Calculated properties

| Formula | Space group | Case | Functional | Remark | Result |
|---|---|---|---|---|---|
| amorphous phase of In-Ga-Zn-O with 2:3:1 cation stoichiometry | - | In atom (bonded to 6 O; to 5 O without the defect; 3.58 Å from the defect) at an O vacancy holding two H (charge 0; as two H on metals; the missing O was bonded to 2 In, 1 Ga and 1 Zn; nearest metals In at 1.8 Å, Ga at 2.1 Å, Zn at 2.4 Å, In at 2.4 Å and In at 3.4 Å) | r²SCAN | such values missed their lab check, which had only other elements; a learned potential made the glass | ¹¹⁵In quadrupole coupling C_Q (eQV_zz/h) 301 MHz; quadrupolar asymmetry 0.37 |
| amorphous SiO<sub>2</sub> with 4.1×10¹⁴ OH/cm² | - | reaction O-[C2H6ClSi]* + MoCl5 → O-MoCl4* + [C2H6ClSi]Cl at a full inhibitor layer of dichlorodimethylsilane (bound by SiMe2Cl2 + H* → SiC2H6Cl* + HCl; 2.8 per nm²), 1.45 nm² surface unit cell | r2SCAN+rVV10 | not checked against measurements; an unconfirmed saddle; one patch of a glass that a learned potential made; the slab has a lower form | saddle-point energy relative to the isolated reactants 2.06 eV; E<sub>a</sub> from the adsorbed state 2.57 eV |
| baddeleyite-type HfO<sub>2</sub> | - | Ru<sub>i</sub> defect, total magnetic moment 1 μB for q = -1 and 0 μB for q = -2 | DD-r2SCAN | one charge is never the lowest (negative U) | mass-weighted atomic displacement between the relaxed -1 and -2 charge states 2.68 amu^½ Å; largest shift in atomic position between the relaxed -1 and -2 charge states 0.18 Å |
| Mo | Im-3m, no. 229 | suspended (110)-oriented film, 4.01 nm in thickness,, 18 monolayers | PBEsol on rescaled r2SCAN geometries | - | DOS at E<sub>F</sub> 0.641 states/(eV atom) |
| plasma-free ALD of Rh metal on Rh(211) by successive pulses of [RhCl(CO)<sub>2</sub>]2, O<sub>2</sub> and H<sub>2</sub> | - | doses: 10 Pa for 2 s then 100 Pa for 10 s then 100 Pa for 10 s, with 5 s purges | a mean-field microkinetic model on r2SCAN+rVV10//rev-vdW-DF2 (worse than guessing on published processes) | this model missed its lab check; every site acts as a step edge in the model; the model has no sink for the precursor's carbon, so any that stays limits growth; the slab's lower magnetic state isn't used; self-limited growth; growth may be false, as it's under a layer whose volatility is assumed | net Rh atom uptake per ALD cycle at 100 °C 6.0 atoms/nm² |
| adlayer of CN on the Al termination of RuAl(100) | - | 1.07 nm² surface supercell | rev-vdW-DF2 | not checked against measurements; at best metastable in rev-vdW-DF2; may be far too high, as forms that rebuild the surface were set aside | E<sub>f</sub>/adsorbate (mean) at 14.9 per nm², gas references CH<sub>4</sub>, NH<sub>3</sub> and H<sub>2</sub> 3.20 eV |
| layered Y-doped Pca2₁ ZrO<sub>2</sub>, Y on 6.25% of cation sites filling adjacent cation planes ⊥ b in turn, with compensating vacancies on 1.56% of O sites | - | Zr<sub>30</sub>Y<sub>2</sub>O<sub>63</sub> cell at its equilibrium lattice parameters | GGA-PBEsol | not checked against measurements | B<sub>VRH</sub> 200 GPa; Hill average of the shear modulus, μ<sub>H</sub> 95 GPa |
| V_OH defect (one H inside an O vacancy) in a-In-Ga-Zn-O with In:Ga:Zn = 10:1:1 | - | two H–In bonds (1.95 Å, 2.02 Å), first O neighbour of H at 2.72 Å, defect in the +1 charge state | r²SCAN | a learned potential made the glass; this method's wavenumbers just missed their lab check | highest H vibrational frequency in the harmonic approximation 1242 cm-1; q<sub>Bader</sub>(H) -0.49 e |
| zb-Al<sub>0.75</sub>Sc<sub>0.25</sub>N supercell with Be substituted at 6.25% of the cation positions and 2.08% of the N positions emptied to compensate | - | stress-free, Al<sub>33</sub>Sc<sub>12</sub>Be<sub>3</sub>N<sub>47</sub> SQS supercell, one configuration | GGA-PBEsol | the same calculation in HSE06 missed its lab check | calculated electronic band gap (counting any defect levels) 1.44 eV |
| IrHF<sub>5</sub>···SiHCl<sub>2</sub>F product complex formed by gas-phase ligand exchange between IrF<sub>6</sub> and SiH<sub>2</sub>Cl<sub>2</sub> | - | quartet spin state | ωB97X-D3(BJ) | - | S − S(separated reactants) at 298 K and 1 bar -102.3 J/(mol K); Hirshfeld charge of the first reactant fragment -0.19 e; sum of atomic spin populations over the first reactant 3.01 |
| the reaction cyclo[C(CF3)CHC(CF3)OSiO]* → SiOC(CF3)(CHC(CF3)(O))* on Ir(211) | - | - | rev-vdW-DF2 | not checked against measurements | ΔE<sub>rxn</sub> (species adsorbed separately) 0.00 eV |
| w-Al<sub>0.500</sub>Sc<sub>0.500</sub>N with a 180° domain wall on (11-20) | - | armchair IDB, one randomly generated alloy supercell, N = 240 sites | LDA on r2SCAN+rVV10 geometries | not checked against measurements | wall energy 119 mJ/m² |
| ordered Hf<sub>0.5</sub>Zr<sub>0.5</sub>O<sub>2</sub> | Pc, no. 7 | Al<sub>Hf</sub> defect, polar orthorhombic phase, Hf and Zr in alternate (001) planes, charge 0, spin 1/2, about C1 symmetry, nucleus: O with 2 Hf at 2.01 to 2.23 Å and 1 Zr at 2.17 Å, 2.67 Å from the atom with the most spin | HSE | a lower, rearranged state exists | p-projected spin magnetization within the atom's PAW sphere 0.049 electrons |
| gaseous SiH(NEt2) | - | name: (diethylamido)hydridosilicon | ωB97X-D3(BJ) | - | Si partial atomic charge (Hirshfeld) 0.13 e; Hirshfeld (stockholder) charge of the terminal H directly attached to the central Si -0.11 e; Hirshfeld charge on the NEt2 ligand -0.02 e |
| Heusler Rh<sub>2</sub>CuSn | - | crystal structure from r2SCAN | HSE06 + Boltzmann transport with a constant mean free path | the same calculation in r2SCAN missed its lab check | ordinary R<sub>H</sub> at 295 K (low-field limit, negative if electron-like) 4.12 ×10⁻¹⁰ m³/C |
| amorphous In-Ga oxide (In:Ga = 1:1) | - | O atom (of a hydroxyl; neighbours Ga at 1.90 Å (which has 4 O), In at 2.28 Å (6 O), In at 2.56 Å (7 O); H at 0.979 Å; 0.98 Å from the defect) at interstitial H (charge +1; as a hydroxyl; nearest metals Ga at 2.4 Å, In at 2.7 Å, Ga at 3.0 Å, Ga at 3.0 Å and In at 3.1 Å), 1 eV broadening, energy scale calibrated to ZnO's measured peak | r2SCAN with half a core hole | such values missed their lab check; a learned potential made the glass | X-ray absorption onset E<sub>onset</sub> at the O K edge (0.25 Mb criterion) 533.84 eV; centroid energy of the O K-edge absorption spectrum between 528 and 548 eV 540.15 eV; X-ray absorption peak energy E<sub>p</sub> (O K edge, 1st of 3 peaks) 535.4 eV; O K-edge absorption peak energy (2nd of 3 peaks) 538.5 eV; photon energy at the 3rd of 3 O K-edge absorption maxima 541.8 eV |
| the gas-phase reaction AlI2 → AlI + I | - | - | a collision-limit estimate on ωB97M(2)//PBE0-D3(BJ) | not checked against measurements | upper-bound log10 k(p→∞) at 200 °C, with k in s⁻¹ -1.7; upper-bound log10 k(p→∞) at 300 °C, with k in s⁻¹ 1.2; upper-bound log10 k(p→∞) at 400 °C, with k in s⁻¹ 3.3 |
| amorphous InGaZnO<sub>4</sub> | - | O atom (bonded to 1 In and 2 Ga; 3.14 Å from the defect) at an O vacancy holding one H (charge -1; as H on metal; the missing O was bonded to 2 In and 2 Zn; nearest metals In at 2.0 Å, Zn at 2.0 Å, In at 2.5 Å, Zn at 2.8 Å and Ga at 3.6 Å) | r²SCAN | not checked against measurements; a learned potential made the glass; it may ionize in a larger cell; metals trap two of the electrons, and in HSE06 such forms are almost never as stable as charge +1; without the cell's charged background, about 0.2 eV higher per unit of positive charge; with the core hole its sign may differ | initial-state O 1s binding energy relative to the average for oxygen in the defect-free film -0.04 eV; ΔE<sub>B</sub>(O 1s, initial state) with respect to the same site in the defect-free cell -0.22 eV |
| gaseous SO3 | - | name: sulfur trioxide | r2SCAN-D4//ωB97X-D3(BJ) | this method's mean absolute error is over its lab check's limit | first vertical ionization energy 12.46 eV; AEA 2.26 eV |
| gaseous Mg2(dmamp)2(acac)2 in the saturated vapor over solid Mg2(dmamp)2(acac)2 | - | molecular crystal, sp. gr. P-1, Z(primitive) = 1 | r2SCAN-D4//rev-vdW-DF2 | the same calculation in rev-vdW-DF2 missed its lab check on differences between like compounds; melting and decomposition are ignored; this method overstates metal-organics' vapor pressures, on average over tenfold | y<sub>i</sub> at T<sub>sat</sub>(1 Torr) 1 |
| porous OSG (SiCOH) with CH3/Si = 2/3 (Si<sub>27</sub>C<sub>18</sub>O<sub>45</sub>H<sub>54</sub> cell) | - | reaction Si-O + HBr → Si-Br + H-O of one molecule with one Si-O bond, at the bond with the lowest-energy activated complex found | PBE0-D3(BJ) on r2SCAN+rVV10 geometries | barely checked against measurements; the glass is a bond-switching model; probably about 0.2 eV too low, to judge by coupled cluster on molecules | activation energy relative to the molecule's lowest-energy state next to the bond 1.13 eV |
| clean (110) surface of tungsten | - | bis(dimethylamino)dimethylsilane adsorbed, 1.13 nm² surface unit cell | transition-state theory on r2SCAN+rVV10 | - | Arrhenius activation energy of molecular desorption at 250 °C 1.88 eV; log₁₀ of the Arrhenius prefactor for desorption of the intact molecule, in s⁻¹, at 250 °C 20.9; log10(k<sub>des</sub>/s⁻¹) for molecular desorption at 150 °C -1.4; log10(k<sub>des</sub>/s⁻¹) for molecular desorption at 250 °C 2.9; log10(k<sub>des</sub>/s⁻¹) for molecular desorption at 350 °C 5.7; log10(k<sub>des</sub>/s⁻¹) for molecular desorption at 450 °C 7.8 |
| gaseous OsF4 | - | name: osmium tetrafluoride | r2SCAN-D4//ωB97X-D3(BJ) | not checked against measurements | vertical detachment energy (VDE) of the anion 3.90 eV |
| the gas-phase reaction CdMe2 + HF → CdMeF + CH4 | - | - | transition-state theory on r2SCAN-D4//PBE0-D3(BJ) | not checked against measurements; the barrier from the reactants' complex may be much higher | lg(k′/s⁻¹) at 200 °C and 100 Pa coreactant partial pressure, pseudo-first-order 2.2; lg(k′/s⁻¹) at 300 °C and 100 Pa coreactant partial pressure, pseudo-first-order 2.5; lg(k′/s⁻¹) at 400 °C and 100 Pa coreactant partial pressure, pseudo-first-order 2.8 |
| amorphous Al<sub>2</sub>O<sub>3</sub> with 7.2×10¹⁴ OH/cm² | - | reaction [C2H5S]* + MoO2Cl2 → Cl* + [C2H5S]MoO2Cl at a full inhibitor layer of ethanethiol (bound by EtSH + OH* → C2H5S* + H2O; 4.5 per nm²), less one molecule per cell,, 1.11 nm² periodic slab, gas held at 10 Pa | transition-state theory on HSE06-D3(BJ)//r2SCAN+rVV10 | not checked against measurements; one patch of a glass that a learned potential made; the slab has a lower form; with estimated vibrations | log10 of the surface reaction rate constant relative to the adsorbed state, k in s⁻¹, T = 400 °C 7.1 |
| bare Si(001)-2×1 surface | - | reaction GeCl2(g) → GeCl2* (addition to dangling bonds; the Ge atom bridges the two sites) at neighbouring atoms of two dimers in one row (bare Ge and bare Ge), surface cell area 2.36 nm² | rev-vdW-DF2//r2SCAN+rVV10 | not checked against measurements; a state with two lone dangling bonds may have a lower, spin-polarized form | ΔE<sub>rxn</sub> from the separated reactants to the product -1.08 eV |
| tetragonal HfO<sub>2</sub>:Ce (P42/nmc, Ce at 25% of cations) | - | stress-free, Hf<sub>24</sub>Ce<sub>8</sub>O<sub>64</sub> SQS supercell, one configuration | HSE06 on r2SCAN+rVV10 geometries | not checked against measurements; the tetragonal cell is distorted, and is tetragonal only on average | shift of the highest occupied level from its position in the polar Pca2_1 phase, using anion alignment -0.06 eV; conduction band minimum relative to that of the polar Pca21 phase (aligned at the anions) -0.09 eV |
| gas-phase dissociative electron attachment e⁻ + SiH2(NEtMe) → SiH2 + NEtMe⁻ | - | - | B2GP-PLYP-D3(BJ)//ωB97X-D3(BJ) | not checked against measurements | 0 K thermochemical threshold energy 2.45 eV |
| clean (101) surface of anatase TiO<sub>2</sub> with 3.4 O nm⁻² exchanged for Cl at a ratio of 2 Cl per O | - | surface unit cell of 1.16 nm² | r2SCAN+rVV10 | from a provisional projection | mean ICOHP for Cl-Ti pairs where the added Cl binds to 2 Ti -2.90 eV; ⟨ICOBI⟩(Cl–Ti), added Cl, CN_Ti = 2 0.51 |
| amorphous Ga-Zn-O with Ga:Zn = 5:1 | - | O atom (bonded to 3 Ga at 1.84 to 2.15 Å), pristine, quenched model 1 | LAK on r2SCAN geometries | such values missed their lab check; a learned potential made the glass | electric quadrupole coupling constant C_Q of the O-17 nucleus 5.47 MHz |
| the gas-phase dissociative ionization e⁻ + TaF3Cl → TaF3 + Cl⁺ + 2 e⁻ | - | - | B2GP-PLYP-D3(BJ)//ωB97X-D3(BJ) | not checked against measurements | 0 K thermochemical threshold energy 17.02 eV |
| reaction AlCpCl2* → AlCpCl* + Cl* on Al-terminated Al3Ti(110) | - | - | rev-vdW-DF2 | this method puts whole depositions too far uphill | ΔE<sub>rxn</sub> (species adsorbed separately) 0.20 eV |